Simulation summary

## TiVNb16 in C2/m
DFT-r2SCAN results
mean distance d_avg of the 8 nearest atoms from the V site: 2.800 angstrom